Crystal & Symmetry & Functional & Remark & Mixing energy relative to HfSnO₄ and HfPbO₄ in the C2/c structure [meV atom⁻¹] \\
\hline
Hf2SnPbO8 & C2 & revTPSS & doubtful: it includes the strain energy of another functional's geometry & 7.141 \\